DFT results

orthorhombic V11Ni in Immm was studied in PBEsol (remark: without LO-TO splitting), where its maximum zone-center phonon frequency (no LO-TO splitting) equals 307 cm-1.

Xe in P63/mmc (at 3 GPa) was studied in r²SCAN+D3(BJ) (remark: without LO-TO splitting), where its maximum zone-center phonon frequency (no LO-TO splitting) equals 89 cm-1.

Within rVV10, triclinic C8H14O6Se2 in P-1 (remark: without LO-TO splitting) is found to have a maximum zone-center phonon frequency (no LO-TO splitting) of 3058 cm-1.

Within MACE-MPA-0 (machine-learned potential), ZrPdAg in I4mm (remark: without LO-TO splitting) is found to have a maximum zone-center phonon frequency (no LO-TO splitting) of 178 cm-1.

Within PET-OMat-S (machine-learned potential), hexagonal Cr2AlN in P63/mmc (remark: without LO-TO splitting) is found to have a maximum zone-center phonon frequency (no LO-TO splitting) of 586 cm-1.

monoclinic Fe3Pd8 in C2/m was studied in EAM (force field) (remark: without LO-TO splitting), where its maximum zone-center phonon frequency (no LO-TO splitting) equals 224 cm-1.

Within r²SCAN+D3(BJ), monoclinic C8H6N2S6 in P21/c (remark: without LO-TO splitting) is found to have a maximum zone-center phonon frequency (no LO-TO splitting) of 3169 cm-1.

hexagonal Mo2WN in P63/mmc was studied in SevenNet-0 (machine-learned potential) (remark: without LO-TO splitting), where its maximum zone-center phonon frequency (no LO-TO splitting) equals 452 cm-1.